With HSE06, we obtain for In₂CaGe (Fm3̄m, cubic) (in the unit cell of Li₂CaGe) a near-Fermi-level density of states (DOS, window half-width ≈ 0.2 eV) of 0.353 states/eV per atom, a mean carrier speed at the Fermi energy of 10.58 10⁵ m/s, a c11 of 110.0 GPa, a c12 of 180.2 GPa and a c44 of 57.91 GPa.
With HSE03, we obtain for ordered Zr₀.₅Ti₀.₅Pd (P4/mmm, tetragonal) (-0.5% (001) biaxial strain) a near-Fermi-level density of states (DOS, window half-width ≈ 0.2 eV) of 0.657 states/eV per atom and a mean carrier speed at the Fermi energy of 4.807 10⁵ m/s.
Calculations on Fe₂Sb₃ (R3̄c, rhombohedral) (-1.5% (0001) biaxial strain) with PBEsol yield a near-Fermi-level density of states (DOS, window half-width ≈ 0.2 eV) of 0.746 states/eV per atom, a spin polarization near the Fermi level of -22.77 %, a largest local spin magnetic moment μ_spin of 0.492 μ_B, a MAE per atom (> 0 for easy axis) of 0.040 meV/atom, a magnetocrystalline anisotropy energy per unit volume (positive values favor an easy axis) of 0.348 MJ/m³ and a M_orb for the most magnetic atomic species of 0.023 μ_B.
Calculations on InGeSb (P6₃mc, hexagonal) with TM yield a near-Fermi-level density of states (DOS, window half-width ≈ 0.2 eV) of 0.391 states/eV per atom.
Calculations on CGeSi₃ (C2/m, monoclinic) (pressure: 16 GPa) with r2SCAN yield a near-Fermi-level density of states (DOS, window half-width ≈ 0.2 eV) of 0.205 states/eV per atom.
Calculations on 1T-niobium diselenide (+2.4% axial strain in the [11̄00] direction) with r2SCAN+rVV10+SOC yield a near-Fermi-level density of states (DOS, window half-width ≈ 0.2 eV) of 0.625 states/eV per atom and a mean carrier speed at the Fermi energy of 4.350 10⁵ m/s.
Calculations on Ti₃Nb₃Ge₂Si (P6̄2m, hexagonal) with mBEEF yield a near-Fermi-level density of states (DOS, window half-width ≈ 0.2 eV) of 0.711 states/eV per atom.
Calculations on PdPt₄Ni₃ (I4/mmm, tetragonal) with r2SCAN yield a near-Fermi-level density of states (DOS, window half-width ≈ 0.2 eV) of 0.861 states/eV per atom, a spin polarization near the Fermi level of -54.45 % and a largest local spin magnetic moment μ_spin of 1.033 μ_B.